Computed values

We ran HSE06 + SOC on SrTeS2 (space group #15) and found that its 900 K intrinsic carrier concentration is 3.7e+16 per cm³.

When Li2AgSn2 (space group #141) is calculated with r2SCAN + SOC (remark: The undoped crystal's own electrons and holes change the coefficient by 10 μV/K or more up to 10²¹ per cm³ at 300 K, up to 10²¹ at 600 K and up to 10²¹ at 900 K, and the second set's often at heavier doping and lower temperature too. Those values hang on the overlap, and on giving electrons and holes the same relaxation time. r2SCAN can close a real gap), the 300 K intrinsic carrier concentration is 4.2e+21 per cm³, the 600 K intrinsic carrier concentration is 4.2e+21 per cm³ and the 900 K intrinsic carrier concentration is 4.2e+21 per cm³.